Computed values

| Compound | Space group | Functional | Result |
|---|---|---|---|
| RuSi | P2_1/c | DFT-r2SCAN | bulk resistivity times mean free path along the axis where the product is largest 33.8 ×10⁻¹⁶ Ω m² |
| FrIO6Sr2 | R3 | r2SCAN + SOC | energy separation of the spin-split valence bands 31 meV; spin splitting of the conduction band 3 meV; CB spin-splitting coefficient α 0.16 eV Å |
| Au5Mg4Sc | P4/mmm | DFT-r2SCAN | abs. cross section per particle volume (small sphere in water, 400–700 nm) 16 μm²/μm³; abs. cross section per particle volume (small sphere in water, 700–1350 nm) 2.7 μm²/μm³ |
| Fe2PSn | Pmmn | DFT-r2SCAN | highest spin moment in any atom-centred sphere 2.06 μ_B; energy of the lowest competing magnetic order relative to the lowest altermagnetic order -102 meV per magnetic atom |
| B4Fe5Zr2 | Fmmm | DFT-r2SCAN | bulk modulus B 188 GPa |
| Au3Cu2Zn2 | C2/m | DFT-r2SCAN | bare intraband plasma frequency ħω_p 7.58 eV; smallest eigenvalue of the unscreened plasma frequency tensor 6.70 eV; lowest plasmon excitation energy 11.33 eV; −ε′/ε″ (633 nm) 1.8; solar absorptance at zero transmittance 22 %; visible light transmission (VLT) through a 10 nm film 38 % |
| O6P2Pd | C2/c | DFT-r2SCAN | effective mass m_n* for electrons 16° away from [101] 3.0 mₑ; electron mass parallel to the b-axis 3.2 mₑ; effective mass m_n* for electrons 19° away from [10−1] 26 mₑ |
| monoclinic Ag2Mo2O7 | P21/c | DFT-r2SCAN | electron effective mass m* 6.90 mₑ |